Simulation summary

[r2SCAN meta-GGA] chalcopyrite GaCuS₂: density = 4.41 g/cm³, signed distance to the hull of all other phases (positive above) = -68 meV/atom, cohesion energy = 3.87 eV atom⁻¹; vs measured: density = 4.35 g/cm³ (chalcopyrite)
[r2SCANh] MoBa₃O₆ in P2₁/c: theoretical smallest direct gap = 3.49 eV, density = 5.98 g/cm³, signed distance to the hull of all other phases (positive above) = 24 meV/atom
[HSE06 hybrid DFT] ZnGeAsP in I2₁2₁2₁: net magnetic moment μ = 0.00 Bohr magnetons per atom
[the study of a defect (r2SCAN, against HSE06's band edges, with one trapped carrier's self-interaction removed)] ZnMg₂O₃ in P-3m1, interstitial Na atom: defect formation energy for a midgap Fermi level, minimized over the allowed atomic chemical potentials = 3.56 eV, interstitial E_f at E_F = E_g/2 (elemental chemical potential) = 2.90 eV
[DFT (PBEsol)] IrV₂B₂ in Pnnm, (221) slab: vacuum work function = 4.93 eV
[r2SCAN meta-GGA] Ta₂ScC₃ in Immm, (010) slab (remark: on (010), next to C and Ta): r²SCAN barrier height ΔE‡ for dissociating adsorbed H₂ = 0.73 eV, r²SCAN barrier height E_b for dissociative chemisorption of gaseous H₂ = 0.56 eV, final-state energy for H₂ dissociation onto adjacent sites (r2SCAN) = 0.32 eV, r2SCAN saddle-point energy for H₂ dissociation = 0.56 eV
[r2SCAN meta-GGA] MgNi5As2 in Immm: net magnetic moment μ = 0.00 Bohr magnetons per atom
[r2SCAN+rVV10] BeLiSb in P6₃mc: ΔH_f = -0.33 eV atom⁻¹
[HSE06 hybrid DFT] In₅As₃Se₃ in P31m: theoretical smallest direct gap = 1.12 eV, theoretical band-gap energy (incl. SOC) = 0.99 eV
[r2SCAN meta-GGA] spiroffite-type Co₂Te₃O₈, (111) slab: surface energy σ = 0.40 J/m^2
[r2SCAN meta-GGA] Ir₃Ru in I4/mmm, (112) slab: vacuum work function = 5.40 eV
[r2SCAN meta-GGA] NiRh3Cd2 in R-3m, (10-11) surface, no spin: surface energy σ = 1.62 J/m^2
[HSE06 hybrid DFT] Y3ScO6 in R-3: N_v*K* (electrons, HSE06) = 1, effective mass m* of electrons along the axis of smallest mass from the HSE06 hybrid functional = 0.49 m0, HSE06 conduction-band effective mass in the heavy-mass direction = 0.57 m0, minimum vertical separation between the two lowest conduction bands near the CBM (HSE06) = 0.25 eV, assured N_v*K* for electrons (HSE06) = 1, assured DOS mass m_d* for electrons from HSE06 = 0.52 m0
[r2SCAN meta-GGA] full-Heusler SnZrNi₂: ΔH_f = -0.49 eV atom⁻¹
[r2SCAN meta-GGA] Al12Si in Im-3, (211) surface: vacuum work function = 4.21 eV
[r2SCAN meta-GGA] Sc₃Sb₂Se in C2/m: bulk modulus K = 74 GPa
[r2SCAN meta-GGA] Bi₂Ni₂Pr in P4/nmm, (103) slab, no spin: vacuum work function = 3.97 eV
[r2SCAN meta-GGA] cubic Zn₃N₂, interstitial Ni atom (remark: may include the filling of a band, with the framework broken): binding energy of a single interstitial Ni atom = -1.95 eV
[DFT (PBEsol)] AlCu₄Ce in Cmmm, (010) slab: surface energy σ = 1.48 J/m^2
[r2SCAN meta-GGA] TcSc₂Si₂ in P4/mbm, (211) slab: vacuum work function = 4.02 eV
[r2SCAN+rVV10] CdC₂N₄H₈S₂Br₂ in Pnma, (001) slab: surface energy σ = 0.23 J/m^2
[r2SCAN meta-GGA] Sc₂SiSe in Cmcm, neutral vacant Sc site: ΔM_tot per vacancy = 0.00 Bohr magnetons
[r2SCAN+U+rVV10] wolframite-type MoMnO₄, (010) slab: E_vac − E_VBM = 6.00 eV
[r2SCAN meta-GGA] Mo₈Ti₂₄C₂₄N in Pm, no spin: ΔH_f = -0.80 eV atom⁻¹